Formula & Symmetry & System & Theory & Result \\
\hline
Cu2Al2Te3S & C2 & - & hybrid DFT (HSE06) & calculated smallest direct gap 2.05 eV \\
BaN8Si6 & Imm2, orthorhombic & (110) surface plane & DFT (r2SCAN) & surface formation energy 1.9 J m⁻² \\
TaCrB4 & P6/mmm & (10-12) surface & DFT (r2SCAN) & surface formation energy 2.3 J m⁻² \\
O6Si2Zr & C2/c, monoclinic & (110) surface plane & DFT (r2SCAN) & surface formation energy 1.5 J m⁻² \\